Calculations on MoP (Cmcm) with PET-MAD-S 1.6 (machine-learned potential) yield a frequency of the lowest Γ-point optical mode (negative values denote imaginary frequencies) of 74.93 cm-1. With r2SCAN meta-GGA, we obtain for LiSbF6 (Fm-3m) (remark: doubtful) a hole eff. mass (directional harmonic avg.) of 3.110 m0. Calculations on In4BAs3Sb2 (Cm) with HSEsol yield a volume per atom of 26.4 Å3/atom. With HSE06 hybrid DFT, we obtain for MgNbOsGa (F-43m) a lattice parameter a of 6.254 Å, a density of 10.24 g/cc and an average distance from each atom to its closest neighbor of 2.708 Å. Calculations on Sc2PBi (P6_3/mmc) (at 1.5 GPa) with TM yield a computed band-gap energy of 0.00 eV. With rev-vdW-DF2, we obtain for Hf3TaN (Pm-3m) a volume per atom of 17.3 Å3/atom. Calculations on Ba3Cr2S6 (I4/mmm) with optB88-vdW (remark: doubtful: it includes the strain energy of another functional's geometry) yield a formation energy per atom of -1.66 eV atom⁻¹. With MACE-MPA-0 (machine-learned potential), we obtain for Ti2NbMo5 (C2/m) a formation energy per atom of -0.10 eV atom⁻¹. Calculations on ZnIn2SiN4 (I-42m) with MACE-MPA-0+D3(BJ) (machine-learned potential) yield a frequency of the lowest Γ-point optical mode (negative values denote imaginary frequencies) of 133.7 cm-1. Calculations on Ir2CoNi (C2/m) (+1.5% uniaxial strain along [100]) with r2SCAN meta-GGA yield a lattice parameter a of 8.651 Å, a cell parameter along the b axis of 2.643 Å, a lattice constant c of 4.598 Å, a density of 16.14 g/cc, an average distance from each atom to its closest neighbor of 2.605 Å and a d_min(Ir–first shell) of 2.601 Å. With r2SCAN meta-GGA, we obtain for B19 AuCd (Pmma) a mean density of states in a window of roughly ±0.4 eV centred on E_F of 0.255 states/eV per atom and a highest phonon frequency at q = 0 for the cell used in the calculation of 146.5 cm-1. Calculations on SnGe7Si4 (P1) (-0.8% biaxial strain in the (001) plane) with r2SCAN meta-GGA yield a frequency of the lowest Γ-point optical mode (negative values denote imaginary frequencies) of 67.98 cm-1.